First-principles data

SnTe3 (space group P4/mmm), (110) surface, 15.7 Å film; HSE06 (remark: doubtful: it includes the strain energy of another functional's geometry); surface energy 0.13 J/m²
CaPdSeO6 (space group P312); r2SCAN (remark: doubtful); hole mass (harmonic mean over directions) 4.094 m_e
Ge2Ni3Ti (space group P63/mmc, No. 194), silicon substituting for germanium, substitution level 1/12; PBEsol; density of states within about 0.4 eV of the Fermi level 0.699 states/eV per atom
BaFGaSb (space group P4/nmm, No. 129), neutral missing fluorine atom, periodic cell with 32 atoms; r2SCAN; density of states within about 0.4 eV of the Fermi level 0.241 states/eV per atom
NTiW (space group I41md, No. 109), sulfur substituting for nitrogen, substitution level 1/10; PBEsol; density of states within about 0.4 eV of the Fermi level 0.567 states/eV per atom
Ge2MoSi4Ta2 (space group C2, No. 5); HSE06; density of states within about 0.2 eV of the Fermi level 0.220 states/eV per atom
Mg2SeI2, Sb substituting for Se in a sheet, 1 in 7; HSE06; ionization energy 6.21 eV
Ca2Pb (space group Pnma, No. 62), neutral copper interstitial defect, lead-rich, 24 atoms/cell; BEEF-vdW (remark: doubtful: it includes the strain energy of another functional's geometry); formation energy 1.16 eV
Ca3Pd4Sn2(010) (space group C2/m, No. 12), 4.5 Å thin film; r2SCAN+SOC (remark: doubtful: it includes the strain energy of another functional's geometry); surface energy 0.95 J/m²
Bi2O2Sr2Te3 (space group C2/m, No. 12); HSE06; calculated band gap 1.32 eV
IrMoSi (space group Pnma, No. 62), neutral missing iridium atom, 24-atom cell, μ_i = μ_i(pure element); MACE-MPA-0 (machine-learned potential); formation energy 2.11 eV
Ga3Ge2NiSc3 (space group P-62m, No. 189); HSE06 (remark: doubtful: it includes the strain energy of another functional's geometry); formation energy -0.75 eV per atom
CoIn2NiSb2, film, in (11-20) orientation,, roughly 9 Å in thickness, a {110} face of the cubic parent, outermost cobalt substituted with gold; r2SCAN; calculated band gap 0.00 eV
AlMn (space group Pm-3m, No. 221), arsenic substituting for aluminum, substitution level 1/16; r2SCAN+rVV10; density of states within about 0.4 eV of the Fermi level 0.544 states/eV per atom; spin polarisation near the Fermi level -41.63 %; largest spin moment on one atom 3.344 μB
Fe6Ga (space group C2/m, No. 12); vdW-DF2; density of states within about 0.4 eV of the Fermi level 1.022 states/eV per atom; spin polarisation near the Fermi level 4.53 %; largest spin moment on one atom 2.239 μB
Si3Y5 (space group P63/mcm, No. 193), hafnium substituting for yttrium (8-fold site), substitution level 1/20; PBEsol; density of states within about 0.4 eV of the Fermi level 0.716 states/eV per atom
double perovskite Ba2O6SbY (space group Fm-3m, No. 225), lutetium substituting for yttrium, substitution level 1/4; HSE06; calculated widest gap near the Fermi level 5.729 eV; calculated gap between filled and empty levels 5.729 eV
CsAuF6 (space group R-3m), (11-20) surface, 4.0 Å film; HSE06; electron affinity 5.44 eV
CdGa2SiO6 (space group P-3m1), neutral Si-on-Ga antisite, 40-atom cell, from the pure elements; r2SCAN-L (remark: doubtful: it includes the strain energy of another functional's geometry); formation energy -1.14 eV
Al2Se5 (space group C2/m, No. 12); HSE06+D3(BJ); calculated widest gap near the Fermi level 2.092 eV; calculated gap between filled and empty levels 2.092 eV
Ga2LaPd2Sc, film, in (10-10) orientation,, around 12 angstroms thick, outermost gallium swapped out for indium; HSE06; density of states within about 0.2 eV of the Fermi level 0.516 states/eV per atom
O4SiZr (space group I41/amd, No. 141), silver substituting for zirconium, substitution level 1/6; r2SCAN (remark: doubtful: the moment doesn't fit the electron count, so bands are partly filled on this k-mesh); net spin moment of the cell 1.126 μB; largest spin moment on one atom 0.140 μB
Ge2Si5Sn (space group Pmm2, No. 25), neutral missing germanium atom (site 2 of 2), periodic cell with 32 atoms; mTASK; calculated gap between filled and empty levels 0.000 eV
Ag5Au(110) (space group P4/mmm, No. 123), 4.1 Å thin film; HISS; work function 4.47 eV